First-principles data

r²SCAN with HSE06 band edges run on BaHfSi₃O₉ in P-6c2, hexagonal, point defect V_{O}, Wyckoff position 6k (0.42, 0.28, 0.25) finished: N_unpaired (q = +2) = 0.00, N_unpaired (q = 0) = 0.00, N_unpaired (q = -1) = 1
r²SCAN with HSE06 band edges run on Sr2Sc2(B2O5)(BO3)2 in P-1, Sr on Sc's site (remark: further charges may be stable) finished: N_unpaired (q = 0) = 1, N_unpaired (q = -1) = 0.00
r²SCAN with HSE06 band edges run on antipolar orthorhombic ZrO₂, point defect V_{Zr} (remark: further charges may be stable) finished: N_unpaired (q = +2) = 2, N_unpaired (q = +1) = 1, N_unpaired (q = 0) = 0.00, N_unpaired (q = -1) = 1, N_unpaired (q = -4) = 0.00
r²SCAN+rVV10 with HSE06 band edges run on K₃AlAs₂ in P-1, triclinic, point defect Asᵢ (remark: further charges may be stable) finished: N_unpaired (q = 0) = 1, N_unpaired (q = -1) = 0.00
r²SCAN with HSE06 band edges run on ordered inverse spinel MgGa₂O₄ in P4₁22, tetragonal, point defect Cl_{O}, 8d site (0.01, 0.26, 0.75) (remark: further charges may be stable) finished: N_unpaired (q = +1) = 0.00, N_unpaired (q = 0) = 1
r²SCAN with HSE06 band edges run on CaZrSi₂O₇ in C2, monoclinic, point defect Li_{Ca} (remark: further charges may be stable) finished: N_unpaired (q = 0) = 1, N_unpaired (q = -1) = 0.00
r²SCAN+rVV10 with HSE06 band edges run on Mg₂TeSe in Cm, monoclinic, point defect F_{Te}, 2a (0.43, 0, 0.8) finished: N_unpaired (q = +1) = 0.00, N_unpaired (q = 0) = 1, N_unpaired (q = -1) = 0.00
r²SCAN+rVV10 with HSE06 band edges run on Se₂S in C2, monoclinic, point defect O_{S} finished: N_unpaired (q = 0) = 0.00, N_unpaired (q = -1) = 1, N_unpaired (q = -2) = 0.00